Calculated properties

We ran LDA on Zn5Se2S2Te in Imm2 (remark: doubtful: it includes the strain energy of another functional's geometry) and found that its energy of mixing from Zn5Se4Te and Zn5S4Te in the Imm2 structure is 4.098 meV/atom.